When free-standing 2H-WSe2 monolayer with an adsorbed Zn atom is calculated with r2SCAN+rVV10 (remark: not checked against measurements), the binding energy of the free neutral atom to the sheet (positive if bound) is 0.18 eV.